First-principles data

Q: What does the study of doping limits (r2SCAN, against HSE06's band edges) give for GaLiMgTe<sub>4</sub>Zn (I-4)?
A: The E<sub>pin</sub>(p-type) − E<sub>VBM</sub> is 0.65 eV, the n-type doping limit below the CBM is 0.86 eV and the lesser of the p-type doping limit above E<sub>V</sub> and the n-type doping limit below E<sub>C</sub> is 0.65 eV.

Task: estimate the r2SCAN+rVV10 result for Na<sub>17</sub>Li<sub>3</sub>H<sub>2</sub>(CH<sub>3</sub>)<sub>2</sub>(CN<sub>2</sub>)<sub>8</sub> (P1).
Answer: average volume per atom 11.8 Å3/atom

Q: What does r2SCAN meta-GGA give for NaMn3O7 (R-3)?
A: The crystal density is 3.81 g/cm3, the ΔE vs. competing phases is 81 meV per atom and the cohesive energy is 4.65 eV atom⁻¹.

Task: estimate the r2SCAN meta-GGA result for the (010) surface of NbRh<sub>5</sub> (Cmmm) (remark: on (010), next to Rh).
Answer: energy barrier for H<sub>2</sub>O dissociation from the molecularly adsorbed state (r²SCAN) 0.52 eV, H<sub>2</sub>O dissociation barrier starting from the gas-phase molecule at the r2SCAN level 0.08 eV, E<sub>FS</sub>(H<sub>2</sub>O dissociation, adjacent fragments, r²SCAN) -0.81 eV and energy of the H<sub>2</sub>O dissociation transition state with the r2SCAN functional 0.08 eV

Q: What does r2SCAN+rVV10 give for BaO<sub>4</sub>Sr (C2/m)?
A: The net magnetization is 0.00 μ_B/atom.

Task: estimate the HSE06+D3 result for (NH4)8TcO4(IO4)7 (P-4).
Answer: calculated electronic band gap 4.61 eV

Task: estimate the r2SCAN meta-GGA result for O<sub>12</sub>Si<sub>3</sub>TeZn<sub>7</sub> (P-43n).
Answer: crystal density 4.43 g/cm3, ΔE vs. competing phases 7 meV per atom and cohesive energy 4.75 eV atom⁻¹

Q: What does r2SCANh give for Ag<sub>16</sub>HfMoO<sub>48</sub>Ta<sub>14</sub> (R3)?
A: The average volume per atom is 12.1 Å3/atom.